Computed values

Crystal	Space group	Theory	Result
SrBi2O4	C2/m, no. 12	PBEsol	hole effective mass in the heaviest direction 13.85 m_e; hole density-of-states effective mass 3.36 m_e; splitting between the top two valence bands at the VBM 0.37 eV; minimum splitting between the top two valence bands near the VBM 0.13 eV
Cs2TeI6	Fm-3m	r2SCAN+rVV10	hole effective mass in the heaviest direction 1.32 m_e; splitting between the top two valence bands at the VBM 0.00 eV; closest approach in energy of the next band to the lowest conduction band in the vicinity of the CBM 1.27 eV; minimum splitting between the top two valence bands near the VBM 0.00 eV; average effective mass of the heavier carrier 1.32 m_e
kyawthuite (BiSbO4)	-	r2SCAN	hole effective mass in the heaviest direction 9.98 m_e; splitting between the top two valence bands at the VBM 0.26 eV; closest approach in energy of the next band to the lowest conduction band in the vicinity of the CBM 0.74 eV; minimum splitting between the top two valence bands near the VBM 0.10 eV
MgSc2Se4 spinel	-	r2SCAN+rVV10	hole effective mass in the heaviest direction 0.83 m_e; splitting between the top two valence bands at the VBM 0.00 eV; closest approach in energy of the next band to the lowest conduction band in the vicinity of the CBM 0.19 eV; minimum splitting between the top two valence bands near the VBM 0.00 eV; average effective mass of the heavier carrier 0.83 m_e
RbCrSe2	R-3m	r2SCAN+rVV10	hole effective mass in the heaviest direction 6.43 m_e; splitting between the top two valence bands at the VBM 0.00 eV; closest approach in energy of the next band to the lowest conduction band in the vicinity of the CBM 0.76 eV; minimum splitting between the top two valence bands near the VBM 0.00 eV
TlReO4	I41/a	r2SCAN+rVV10	hole effective mass in the heaviest direction 2.39 m_e; splitting between the top two valence bands at the VBM 0.79 eV; closest approach in energy of the next band to the lowest conduction band in the vicinity of the CBM 0.39 eV; minimum splitting between the top two valence bands near the VBM 0.35 eV; magnitude of the exchange splitting of the conduction band edge 0.00 eV; energy separation between the VBM and the opposite-spin valence band edge 0.00 eV
NaMnSb	P4/nmm, no. 129	r2SCAN+rVV10	hole effective mass in the heaviest direction 4.72 m_e; splitting between the top two valence bands at the VBM 0.00 eV; closest approach in energy of the next band to the lowest conduction band in the vicinity of the CBM 0.00 eV; minimum splitting between the top two valence bands near the VBM 0.00 eV
KZn4AsP2	R-3m	r2SCAN	hole effective mass in the heaviest direction 4.57 m_e; splitting between the top two valence bands at the VBM 0.00 eV; closest approach in energy of the next band to the lowest conduction band in the vicinity of the CBM 0.55 eV; minimum splitting between the top two valence bands near the VBM 0.00 eV; electron Fermi surface complexity factor 17.5